crystal	space group	method	energy of formation [eV per atom]
rhombohedral rubidium cadmium tin chloride (Rb₂CdSnCl₆)	R3̄, No. 148	r2SCAN meta-GGA	-1.7